We ran HSE06 on r2SCAN geometries on an In atom (neighbours O at 2.05, 2.08, 2.10 and 2.24 Å; nearest metal Ga at 2.94 Å; 2.4 Å from the defect) at an O vacancy (charge +1; the missing O was bonded to 2 In and 1 Ga; nearest metals In at 1.1 Å, In at 2.4 Å, Ga at 2.9 Å, Ga at 3.3 Å and Zn at 3.7 Å) in amorphous InGaZnO4 cooled from the melt at 270 K/ps (remark: not checked against measurements; a learned potential made the glass; the structure isn't a minimum in HSE06; this method's Ga and In couplings were 30 to 70% too small in two measured radicals; the isotropic part lacks core polarization; this form is never the stable one in HSE06) and found that its A_iso(¹¹⁵In) is 1169 MHz, its A_min(¹¹⁵In) (hyperfine principal value of smallest magnitude) is 1112 MHz, its ¹¹⁵In hyperfine interaction along the principal axis of second-strongest coupling is 1114 MHz and its principal ¹¹⁵In hyperfine coupling constant of greatest magnitude is 1280 MHz.